First-principles data

Task: estimate the SCAN result for Cu2AlGaS4 in I-4 (remark: doubtful: it includes the strain energy of another functional's geometry).
Answer: energy of mixing from CuAlS2 and CuGaS2 in the I-42d structure 1.253 meV/atom